DFT results

Calculations on Al2Ga6P2SiSb5 (space group #1) (dopants close together) with rMS-RPBEl (remark: doubtful: it includes the strain energy of another functional's geometry) yield a pair binding energy (negative = bound) of 0.137 eV.